Task: estimate the DD-PBE0 on HSE06 geometries result for the F–Y complex (F_O–Y_Hf) in ordered Hf₀.₅Zr₀.₅O₂ in Pc, no. 7 (polar orthorhombic phase, Hf and Zr in alternate (001) planes, charge +1, spin 1/2, on the O site with 2 Hf and 1 Zr at a mean 2.11 Å, about C1 symmetry, nucleus: Y with 1 F at 2.20 Å and 6 O at 2.20 to 2.35 Å, part of the defect, 2.35 Å from the atom with the most spin) (remark: a lower, rearranged state exists).
Answer: Voronoi atomic spin population ρ -0.002 electrons

Task: estimate the PBEsol on rescaled r2SCAN geometries result for a substrate-free layer, 0.85 nm thick, parallel to the (011̄2) plane of Pt₂Al₃ in P3̄m1, no. 164 (number of atomic layers: 12, T: 300 K, transport axis: [011̄1̄]) (remark: not checked against measurements).
Answer: ballistic conductance per unit width for a Fermi level shift of -0.2 eV 3.94 G₀/nm, ballistic conductance per unit width for a Fermi level shift of -0.1 eV 3.86 G₀/nm, ballistic conductance per unit width for a Fermi level shift of +0.1 eV 3.20 G₀/nm and ballistic conductance per unit width for a Fermi level shift of +0.2 eV 2.67 G₀/nm

Q: What does HISS give for a near-interface Si vacancy bearing 3 H atoms in the Si₃N₄/Si(001) stack (in the silicon, 3.8 Å away from interface 1) (remark: one site in one model; the defect moves or rebonds away from this site; includes a wider rearrangement of the stack; not checked against measurements)?
A: The binding energy relative to 3 free H atoms (positive if bound), Fermi level at the CBM of Si is 8.76 eV.

Q: What does r2SCAN+rVV10 give for a gain peak (mostly the antisymmetric C-H stretch of CH3 bonded to C) in the infrared difference spectrum (after less before, reacting groups only, field normal to the surface, 20 cm-1 line width) of the step EtSH → SEt* + H* (EtSH dissociates at a bond to H) on clean Mo(110) surface (1.1 nm² supercell) (remark: not checked against measurements; the product may have lower forms)?
A: The integrated absorption intensity A gained per cell, as for one IR line of equal height is 7.2 km/mol.

Task: estimate the DD-PBE0 on HSE06 geometries result for the Sc–vacancy complex (Sc_Zr–V_O) in monoclinic ZrO₂ in P2₁/c, no. 14 (charge 0, spin 1/2, on the O site with 3 Zr at a mean 2.09 Å, about C1 symmetry, nucleus: O with 4 Zr at 2.11 to 2.28 Å, 4.97 Å from the atom with the most spin).
Answer: a_iso(¹⁷O) -6.26 MHz, axial component of the ¹⁷O hyperfine tensor, (A∥ − A_iso)/2 -1.23 MHz and Voronoi atomic spin population ρ 0.009 electrons

Task: estimate the r2SCAN with half a core hole result for an O atom (neighbours Zn at 1.92 Å (which has 4 O), Zn at 1.95 Å (4 O), Zn at 2.02 Å (4 O), In at 2.15 Å (6 O)) in a-In-Zn-O (cation ratio In:Zn = 1:3) (quenched sample no. 6, free of defects, convolved with a 1 eV broadening function, energies calibrated on the observed peak of ZnO) (remark: not checked against measurements; a learned potential made the glass).
Answer: X-ray absorption cross-section σ at O K-edge peak 1 of 2 0.95 Mb and oxygen K-edge photoabsorption cross section at peak 2 of 2 1.01 Mb

Task: estimate the RPBE//rev-vdW-DF2 result for MoO(OH)Br₂(ads) → MoO₂Br₂(ads) + H(ads) on Si-terminated Mo₅Si₃(110) (remark: this method puts whole depositions too far uphill).
Answer: surface reaction energy ΔE, each adsorbate in its own cell 0.35 eV

Q: What does r2SCAN+rVV10 give for the reaction SiHCl3(g) → SiCl3* + H* (dissociative adsorption) at facing atoms of two dimer rows (bare Si and bare Si) on clean Si(001)-2×1 (2.36 nm² cell) (remark: a bare dimer is flat rather than buckled in some state)?
A: The length of the new Si-Si bond in the product is 2.34 Å and the newly formed H–Si bond distance in the final state is 1.49 Å.